With rVV10, we obtain for monoclinic As$_2$O$_9$S$_2$ in P2$_1$/c, No. 14 a calculated band gap of 3.98 eV. Calculations on orthorhombic BrO$_2$U in Cmcm, No. 63 (uniaxial [100] strain of +1.6%) with HSE06+D3(BJ) yield a calculated band gap of 2.38 eV.